## Al(CH3)2 adsorbed on Al-terminated RuAl(100) precovered with 1.9 tmm per nm², 1.07 nm² cell, tmm: trimethylenemethane
rev-vdW-DF2 results
shortest bond from adsorbate Al to surface Ru: 2.47 Å
shortest bond from adsorbate Al to surface Al: 2.55 Å
shortest bond from adsorbate C to surface Al: 2.32 Å
longest Al-C bond length within the adsorbate: 2.10 Å
longest C-H bond length within the adsorbate: 1.11 Å